DFT results

[r2SCAN] InB3P2Sb2 (space group Cmm2, orthorhombic): near-Fermi-level density of states (DOS, window half-width ≈ 0.2 eV) = 0.425 states/eV per atom